Computed values

r2SCAN meta-GGA predicts that an additional B atom in a-TaN (one cell, lowest-energy site, Ta neighbor distances 2.20, 2.28, 2.28, 2.32, 2.36, 2.41 Å, no zero-point correction) (remark: not checked against measurements; a most stable site has a host atom moved to another place, and a lower one may have been missed; a learned potential made the glass) has a lowest-energy-site solution energy per atom vs. α-rhombohedral B of -0.49 eV.
r2SCAN meta-GGA gives an extra Cl atom in amorphous TaC (in one cell, at the most stable site, with nearby atoms Ta 2.57, Ta 2.57, Ta 2.60, Ta 2.61, C 2.84, C 2.90 Å away, without zero-point energy) (remark: not checked against measurements; the glass itself settled at a site, which makes this unsure; a most stable site has a host atom moved to another place, and a lower one may have been missed; a learned potential made the glass) an incorporation energy per atom at the most stable site (Cl2 gas reference) of -0.54 eV.